double perovskite Ba2MgMoO6 by DFT (r2SCAN) -> theoretical Kane energy parameter of the lowest vertical band-to-band transition 0.00 eV
SbSI [C2/m] by r²SCAN+rVV10 -> theoretical Kane energy parameter of the lowest vertical band-to-band transition 2.55 eV, theoretical optical absorption edge minus bandgap 0.22 eV
MgTiF6 [R-3] by DFT (r2SCAN) -> theoretical Kane energy parameter of the lowest vertical band-to-band transition 0.00 eV
AgMoO2(AsO4) [Pna21] by DFT (r2SCAN) -> theoretical Kane energy parameter of the lowest vertical band-to-band transition 0.03 eV
KOCN [R-3m], gap: HSE06, wavelength: 532, thickness: 500 by DFT (r2SCAN) -> theoretical Kane energy parameter of the lowest vertical band-to-band transition 0.12 eV
Li2HgCl2 [I4/mmm] by r²SCAN+rVV10 -> theoretical Kane energy parameter of the lowest vertical band-to-band transition 6.32 eV
CdAs2O6 [P-31m] by DFT (r2SCAN) -> theoretical Kane energy parameter of the lowest vertical band-to-band transition 0.76 eV
K2Na2BeP2 [R-3m], gap: HSE06, wavelength: 589, thickness: 500 by DFT (r2SCAN) -> theoretical Kane energy parameter of the lowest vertical band-to-band transition 0.00 eV